* MgBe2N2 [P-3m1]: HSE06 hybrid DFT calculated band gap Eg 5.41 eV
* Ti4GaC5 [No. 156]: r2SCAN meta-GGA calculated band gap Eg 0.00 eV